When NbZr3N4 (No. 166) is calculated with DFT (r2SCAN), the unscreened intraband plasma energy is 7.50 eV, the smallest principal Drude plasma energy ħω_p is 6.53 eV, the lowest-energy plasmon is 3.45 eV, the extent of the optically clear region above the plasmon energy is 0.00 eV, the LSPR quality factor −ε′/ε″ (λ = 633 nm) is 4.9 and the solar energy absorption of an opaque layer is 14 %.
We ran DFT (r2SCAN) on Zn3Au12Cu (No. 123) and found that its unscreened intraband plasma energy is 7.44 eV, its smallest principal Drude plasma energy ħω_p is 7.31 eV, its LSPR quality factor −ε′/ε″ (λ = 633 nm) is 3.1, its solar energy absorption of an opaque layer is 22 %, its VLT (10 nm film) is 53 % and its width of the photon-energy range with hyperbolic dispersion is 0.00 eV.